First-principles data

## YMnNiGe₂ [I4̄m2], (100) facet, 6.0 Å thick
DFT (r2SCAN) results
mean distance to the nearest neighbour: 2.512 Å
distance between the film's outermost nuclei: 4.479 Å
shortest distance between two atoms: 2.335 Å